First-principles data

formula	space group	case	functional	remark	result	measured
HfMoN2	P-3m1	-3% biaxial strain in the (0001) plane	PBE	-	average DOS within approximately ±0.2 eV of the Fermi level 0.237 states/eV per atom; strain energy 37.02 meV atom⁻¹; direction-averaged in-plane stress σ$_{ip}$ (positive for tension) -18.69 GPa	-
VMoSTe$_{3}$	P3m1	on the lattice of WMoSTe3	PBE	doubtful	average DOS within approximately ±0.2 eV of the Fermi level 0.152 states/eV per atom; spin polarization around the Fermi energy -36.99 %	-
Hf$_{3}$Ru$_{3}$BiAs$_{2}$	P3	+4.5% biaxial strain in the (0001) plane	PBE	-	average DOS within approximately ±0.2 eV of the Fermi level 0.741 states/eV per atom	-
Ni2GaAs	Pmc21	-	LAK	-	average DOS within approximately ±0.2 eV of the Fermi level 0.337 states/eV per atom	-
TiW	Pm-3m	-	r2SCAN	-	average DOS within approximately ±0.2 eV of the Fermi level 1.604 states/eV per atom; ⟨v$_{F}$⟩ 4.641 10⁵ m/s	-
AgAs$_{2}$	I4/mcm	-	PBEsol	-	average DOS within approximately ±0.2 eV of the Fermi level 0.379 states/eV per atom	-
FeNi	R-3m	-	PBEsol	-	average DOS within approximately ±0.2 eV of the Fermi level 0.913 states/eV per atom; ⟨v$_{F}$⟩ 3.454 10⁵ m/s; spin polarization around the Fermi energy -43.73 %; largest on-site spin moment 2.382 Bohr magnetons	Fe0.5Ni0.5 (alloy, Fm-3m): ordered moment = 2.6 μB (for Fe, neutron diffraction and magnetometry)
YCoCu	Imma	-	PBE	-	average DOS within approximately ±0.2 eV of the Fermi level 0.882 states/eV per atom; spin polarization around the Fermi energy -24.15 %; largest on-site spin moment 0.845 Bohr magnetons	-
antifluorite Mg$_{2}$Pb	-	at 4 GPa	PBEsol	-	average DOS within approximately ±0.2 eV of the Fermi level 0.074 states/eV per atom	-
C15 ScIr2	Fd-3m	+0.8% biaxial strain in the (110) plane	PBE	-	average DOS within approximately ±0.2 eV of the Fermi level 0.681 states/eV per atom; strain energy 2.575 meV atom⁻¹; direction-averaged in-plane stress σ$_{ip}$ (positive for tension) 3.064 GPa	-
delafossite PtCoO$_{2}$	-	-2.25% biaxial strain in the (0001) plane	LAK	doubtful	average DOS within approximately ±0.2 eV of the Fermi level 0.131 states/eV per atom	-
ordered Hf$_{0.5}$Ti$_{0.5}$N	R3m	-	PBE	-	average DOS within approximately ±0.2 eV of the Fermi level 0.377 states/eV per atom; ⟨v$_{F}$⟩ 4.807 10⁵ m/s	-